Calculated properties

Crystal; Symmetry; Functional; Softest optical mode frequency at q = 0 (negative if unstable) [cm^-1]; Average lattice thermal conductivity at 300 K [W/m-K]; 300 K lattice thermal conductivity (LTC) transverse to the c axis [W/m-K]; Tr(κL)/3 at 300 K with zero isotopic mass variance [W/m-K]
In3Ga2Al2As7; I-4m2; r2SCAN; 40.85; 15.56; 18.79; 15.64